At the rev-vdW-DF2 level, an ordered monolayer of the aminosilane C10H17NSi (O-H* + R-SiMe2(NMe2) → O-SiMe2R* + HNMe2, R = phenyl) on 4H-SiC(0001), with one OH on each top Si atom (2.04 molecules per nm², 1 per cell) (remark: this kind of calculation missed its lab check; on the hexagonally stacked one of this polytype's two terraces; such changes were mostly too negative; the uncoated slab has two close forms, which differ in work function; the reference surface relaxed to a lower form) shows a coating-induced vacuum level shift without band bending of -0.36 eV. According to GGA-PBEsol, a stepped Au(100) surface with a single Ti adatom at a close-packed step (remark: the same calculation in r2SCAN+rVV10 missed its lab check on barriers; the adatom is metastable, as it's lower once it enters or rearranges the surface) has a migration barrier along the step bottom, by hopping of 0.643 eV. At the DFT-LDA level, carbon-doped polar orthorhombic HfO2 (space group Pca2_1), C on 1.56% of anion sites, compensating V_O on 1.56% of O sites (stress-free Hf32CO62 supercell, lowest-barrier unconstrained polarization reversal pathway found in 32 f.u.) (remark: not checked against measurements) shows a polarization switching barrier of 41.3 meV per formula unit. At the r2SCAN+rVV10 with HSE06 band edges level, a Zr substitutional on Cd (ZrCd) in ordered Mg0.75Cd0.25Te [P-43m] (alloy with ordered site occupancies) (remark: such peaks were too low in GaN) shows an emission maximum assuming radiative electron capture by a center of charge +2 of 1.38 eV.